Calculated properties

Crystal; Space group; Method; Result
PaCe2Tl2S6; No. 12; r²SCAN+rVV10; "calculated least direct gap 0.48 eV; calculated band gap with spin-orbit coupling 0.30 eV"
FeSc6Ge2; No. 189; DFT-r2SCAN; "magnetisation 0.063 T; spin polarisation at Fermi level 60 %"
WCsOBr4; No. 5; r²SCAN+U+rVV10; "electron density of states mass 6.3 m_e; effective density of conduction states at 300 K 4e+20 per cm³; distance to the next conduction band of its spin 0.06 eV; hole mass 3.2 m_e; hole density of states mass 4.7 m_e; effective density of valence states at 300 K 2.5e+20 per cm³"
SrAs2O6; No. 193; DFT-r2SCAN; "mean Bader basin volume (Sr) 17.6 Å³; mean Bader basin volume (As) 5.9 Å³; mean Bader basin volume (O) 13.8 Å³"
LaLiFr2Br6; No. 225; r²SCAN with spin–orbit coupling; "valence spin splitting 0.00 meV; valence spin splitting coefficient α 0.00 eV Å; conduction spin splitting 0.00 meV; conduction spin splitting coefficient α 0.00 eV Å"
Zn3GdN3; No. 194; DFT-r2SCAN; "field gradient Vzz (Gd) 0.118 ×10²¹ V/m²; field gradient's asymmetry (Gd) 0.11; quadrupole coupling size (Gd) 3.61 MHz; highest NQR line (Gd) 1.81 MHz"
SnF2; No. 164; r²SCAN+rVV10 shifted to the HSE06 gap; "refractive index at 589 nm (across c) 1.99; refractive index at 589 nm (along c) 1.90"
GaAuNb; No. 11; DFT-r2SCAN; "unscreened plasma energy of free electrons 4.67 eV; least unscreened plasma energy over polarisations 3.89 eV; lowest plasmon 14.96 eV; sunlight absorbed by an opaque piece 45 %; daylight through a 10 nm film 19 %; width of hyperbolic range 0.00 eV"
GdErO2Br2; P4mm; r²SCAN+rVV10; electron mass (in the ab plane) 40 m_e
Zn2Au2Ba3Sb4; No. 164; r²SCAN+rVV10; "mean Bader charge (Ba) 1.33 e; mean Bader charge (Au) -0.83 e; mean Bader charge (Zn) 0.34 e; mean Bader charge (Sb) -0.75 e"
BiNa2K4P; No. 187; DFT-r2SCAN; r2SCAN gap without the coupling 0.44 eV
AgCs3Se; No. 11; r²SCAN+rVV10; volume 42 Å³/atom